We ran HSE on a (010)-cut slab of MoPt₅ (t ≈ 12 Å, outermost Pt atoms replaced with Ir) and found that its average DOS within approximately ±0.2 eV of the Fermi level is 0.625 states/eV per atom.
We ran LDA on the PtNiSi (001) surface [No. 129] (film 12.0 angstroms in thickness) and found that its average DOS within approximately ±0.2 eV of the Fermi level is 0.271 states/eV per atom.
When the Pt₇Ag₂ (0001) surface [No. 162] (film 13.8 angstroms in thickness) is calculated with r²SCAN+SOC, the average DOS within approximately ±0.2 eV of the Fermi level is 1.069 states/eV per atom.
We ran r²SCAN+rVV10 on the (100) surface of Zr2Co2Al [P4/mbm] (6.9 Å film) and found that its average DOS within approximately ±0.2 eV of the Fermi level is 0.750 states/eV per atom.
We ran GGA-PBEsol on the RuNi₄Ga₅ (110) surface [No. 123] (film 4.2 angstroms in thickness) and found that its average DOS within approximately ±0.2 eV of the Fermi level is 0.784 states/eV per atom.
When Ba3Al4 [Immm] is calculated with GGA-PBEsol, the average DOS within approximately ±0.2 eV of the Fermi level is 1.095 states/eV per atom, the shear modulus (VRH average) is 11.58 GPa, the Hill-averaged Young's modulus is 30.29 GPa, the Hill-averaged Poisson ratio is 0.308, the polycrystalline longitudinal sound velocity is 3.378 km s⁻¹ and the aggregate shear-wave velocity VS is 1.780 km s⁻¹.
When the Mo₃N₂ (101̄1) surface [No. 167] (film 4.2 angstroms in thickness) is calculated with BEEF-vdW, the average DOS within approximately ±0.2 eV of the Fermi level is 0.615 states/eV per atom.
We ran GAM on a (010) film of Ti3Ir2NiIn2Al (about 13 Å thick (on the ordered crystal's own axes), with Mg for the outermost In) (remark: doubtful: the average over energy may be far from the value at the Fermi level itself, and can even change the other way) and found that its average DOS within approximately ±0.2 eV of the Fermi level is 0.940 states/eV per atom.
We ran LDA on SrCaPtAu [No. 216] and found that its average DOS within approximately ±0.2 eV of the Fermi level is 0.473 states/eV per atom, its ⟨vF⟩ is 6.753 10⁵ m/s, its shear modulus (VRH average) is 31.39 GPa, its Hill-averaged Young's modulus is 82.36 GPa, its elastic modulus C11 is 107.7 GPa and its elastic modulus C12 is 55.69 GPa.
When the RuIr₃ (110) surface [No. 123] (film 9.5 angstroms in thickness) is calculated with r²SCAN+SOC (remark: doubtful), the average DOS within approximately ±0.2 eV of the Fermi level is 1.034 states/eV per atom.
When the TaNiAl₂ (110) surface [No. 123] (film 10.0 angstroms in thickness) is calculated with LDA, the average DOS within approximately ±0.2 eV of the Fermi level is 0.483 states/eV per atom.
We ran WC on the VCu₂ (101̄0) surface [No. 191] (film 7.2 angstroms in thickness) and found that its average DOS within approximately ±0.2 eV of the Fermi level is 0.990 states/eV per atom.
When the (100) surface of BaPdSi3 [I4mm] (8.7 Å film) is calculated with r²SCAN (remark: doubtful), the average DOS within approximately ±0.2 eV of the Fermi level is 0.365 states/eV per atom.
When the (100) surface of ZrAg5 [C2/m] (13.1 Å film) is calculated with HSE, the average DOS within approximately ±0.2 eV of the Fermi level is 0.429 states/eV per atom.
We ran optB88-vdW on the full-Heusler TiRu₂Si (110) surface (film 10.5 angstroms in thickness) and found that its average DOS within approximately ±0.2 eV of the Fermi level is 0.420 states/eV per atom.
We ran r²SCAN+D3(BJ) on the (110) surface of Ca3Mg2Ag [P4/mmm] (5.2 Å film) and found that its average DOS within approximately ±0.2 eV of the Fermi level is 0.719 states/eV per atom.